First-principles data

According to PBE+D3(BJ), NbMoReWS<sub>8</sub> (Pmm2) (ε<sub>biax</sub> = -1% in the (010) plane) has an atomic volume of 16.9 Å^3/atom.
At the PBEsol level, PtAgCuIn (Pmmm) shows a density of electronic states g(E) within roughly 0.2 eV on either side of the Fermi level of 0.384 states/eV per atom and a mean magnitude of the group velocity on the Fermi surface of 7.536 10⁵ m/s.
At the r2SCAN level, CuIn (R-3m) (5 GPa) shows a density of electronic states g(E) within roughly 0.2 eV on either side of the Fermi level of 0.335 states/eV per atom and a mean magnitude of the group velocity on the Fermi surface of 12.51 10⁵ m/s.
According to MACE-MPA-0 (machine-learned potential), TiSiO<sub>4</sub> (F-43m) (constrained to the ZrSiO<sub>4</sub> lattice) has a polycrystalline P-wave velocity of 7.682 km/s, a polycrystalline transverse sound velocity of 4.280 km/s and an elastic-constant Debye temperature T<sub>D</sub> of 491.0 K.
According to PBE+U, Cs<sub>4</sub>V<sub>2</sub>O<sub>5</sub> (C2/c) has a ΔE<sub>f</sub> of -1.96 eV atom⁻¹.
At the PBEsol level, LiCuS (P6<sub>3</sub>/mmc) shows an effective mass of electrons of 0.15 mₑ.
According to PET-MAD-S 1.6 (machine-learned potential), Ge<sub>7</sub>SeTe<sub>6</sub> (R3) has a B<sub>0</sub> of 30 GPa.
According to PBE, Fe<sub>2</sub>OTe (P2<sub>1</sub>/m) (constrained to the Co<sub>2</sub>OTe lattice) has a magnetization M of 0.00 μB per atom.
At the LDA level, awaruite (Ni<sub>3</sub>Fe) shows a density of electronic states g(E) within roughly 0.2 eV on either side of the Fermi level of 0.822 states/eV per atom, a mean magnitude of the group velocity on the Fermi surface of 2.894 10⁵ m/s, a spin polarisation in the vicinity of the Fermi level of -61.15 %, a modulus of rigidity (Hill average) of 115.0 GPa, a VRH-averaged elastic modulus E of 298.9 GPa and an elastic stiffness coefficient c<sub>11</sub> of 345.6 GPa. In the lab, Ni3Fe (Pm-3m) shows a C11 of 246 GPa (298 K).
According to PBEsol0, Li<sub>2</sub>TaNbO<sub>6</sub> (R3) (+1.6% biaxial (0001) strain at constant perpendicular cell length) has a theoretical direct band gap of 5.662 eV.
At the PBE level, vacancy-ordered double perovskite Cs<sub>2</sub>SnCl<sub>6</sub> shows an ε<sub>s</sub> of 6.8.
At the SevenNet-l3i5 (machine-learned potential) level, In<sub>4</sub>P<sub>3</sub>Sb (Amm2) (remark: without LO-TO splitting) shows a maximum zone-center phonon frequency (no LO-TO splitting) of 313 1/cm.
According to PBE, YScAlInN4 (Cm) (+1.2% uniaxial strain along [001]) has an effective mass of electrons of 0.43 mₑ.
According to r2SCAN, Hf<sub>3</sub>SnO<sub>8</sub> (P-4m2) has a theoretical direct band gap of 3.330 eV.
According to SevenNet-l3i5 (machine-learned potential), HfWTi<sub>2</sub>Si<sub>4</sub> (Pm) has a ΔE<sub>f</sub> of -0.63 eV atom⁻¹.
According to LDA, 2H-CrSe<sub>2</sub> (ε<sub>biax</sub> = +2% in the (0001) plane) (remark: without LO-TO splitting) has a maximum zone-center phonon frequency (no LO-TO splitting) of 407 1/cm.
At the PET-MAD-S 1.6 (machine-learned potential) level, MgZnSi2N4 (Pc) (at 20 GPa) shows an atomic volume of 9.6 Å^3/atom.
According to HSE06, LiCaSb (P4/nmm) (ε<sub>biax</sub> = +3% in the (001) plane) has a theoretical direct band gap of 1.530 eV.
At the LDA level, AgFeH4 (Cmmm) (remark: doubtful: it includes the strain energy of another functional's geometry) shows a ΔE<sub>f</sub> of 0.17 eV atom⁻¹.
According to revTPSS, MgGeO2 (P4mm) (remark: doubtful: it includes the strain energy of another functional's geometry) has a ΔE<sub>f</sub> of -1.68 eV atom⁻¹.
At the PBE level, Al4AsSb3 (R3m) (+3% biaxial strain in the (0001) plane, other dimensions held) (remark: doubtful: the gap is so narrow that the bands may be inverted) shows an effective mass of electrons of 0.06 mₑ.
According to PBEsol, Mn2SeTe (P-6m2) has a maximum atom-resolved spin moment of 3.880 μ_B.
According to PBE, PtNi3SiGe3 (Pm) has a distance from silicon to the closest atom in its first coordination shell of 2.339 Å and a longest Si bond length in the first coordination shell of 2.825 Å.
At the PBE level, InGa3Al2N6 (Cm) (+0.5% biaxial strain in the (001) plane) shows an effective mass of electrons of 0.18 mₑ.